Simulation summary

Task: estimate the r2SCAN+rVV10 result for a Pt adatom on Ag(111).
Answer: nearest-neighbor Ag distance at the saddle point of the minimum-barrier hop 2.58 Å, adatom height at the transition state of the easiest hop, relative to the clean surface's outermost atom 1.89 Å, QTAIM (Bader) charge at the saddle point of the lowest-barrier hop -0.44 e and magnitude of the Hirshfeld atomic spin population N↑ − N↓ of the adatom at the easiest hop's saddle point 0.00 μ_B